At the rVV10 level, a neutral Mo monovacancy ($\mathrm{V_{Mo}}$) in TaMoSe$_4$ (#8) (36-atom cell, from the pure elements) shows a formation energy of 3.52 eV. According to PBE, a neutral Ga antisite on the Al site ($\mathrm{Ga_{Al}}$) (next to 1 As and 3 Sb) in GaAl$_2$As$_2$Sb (#156) (24-atom cell, from the pure elements) (remark: doubtful: it includes the strain energy of another functional's geometry) has a formation energy of 0.07 eV. According to PBE, a neutral Ga vacancy in MgZnGa4O8 (F-43m) (28-atom cell, from the pure elements) has a formation energy of 8.73 eV. According to PET-OMat-S (machine-learned potential), a neutral N vacancy (next to 3 Al and 1 Sc) in ScAlN2 (P3m1) (36-atom cell, from the pure elements) has a formation energy of 3.80 eV. According to PET-OMat-S (machine-learned potential), a neutral As vacancy (next to 1 B) in In2BAs3 (P3m1) (under +3% of biaxial strain in the (0001) plane (on the ordered crystal's own axes), 24-atom cell, from the pure elements) has a formation energy of 1.87 eV. At the PBEsol level, a neutral Cu vacancy in Y2InCu (P4/mmm) (32-atom cell, from the pure elements) shows a formation energy of 0.79 eV. At the SevenNet-l3i5 (machine-learned potential) level, a neutral O monovacancy ($\mathrm{V_{O}}$) (site 3 of 3) in thortveitite (scandium pyrosilicate) (#12) (33-atom cell, from the pure elements) shows a formation energy of 6.47 eV. According to PBEsol, a neutral Zr monovacancy ($\mathrm{V_{Zr}}$) (next to 3 C and 3 N) in Zr$_2$CN (#164) (36-atom cell, from the pure elements) (remark: doubtful: it includes the strain energy of another functional's geometry) has a formation energy of 6.54 eV. According to PET-MAD-S 1.6 (machine-learned potential), a neutral H interstitial in ε-Ti2N (P42/mnm) (24-atom cell, Ti-rich) has a formation energy of -0.30 eV. At the PBEsol level, a neutral Al monovacancy ($\mathrm{V_{Al}}$) in ScBi$_2$AlO$_6$ (#146) (40-atom cell, from the pure elements) shows a formation energy of 10.58 eV. At the MACE-MPA-0 (machine-learned potential) level, a neutral Hg monovacancy ($\mathrm{V_{Hg}}$) in ordered Mg$_{0.5}$Hg$_{0.5}$S (#160) (28-atom cell, from the pure elements) shows a formation energy of 2.10 eV. According to LDA, a neutral As monovacancy ($\mathrm{V_{As}}$) in ordered GaAs$_{0.25}$P$_{0.75}$ (#215) (32-atom cell, from the pure elements) (remark: doubtful: it includes the strain energy of another functional's geometry) has a formation energy of 3.82 eV.